Calculations on monoclinic lithium terbium tetraphosphate [C2/c, no. 15] with r²SCAN yield a frequency of the highest polar LO mode of 1338 cm⁻¹.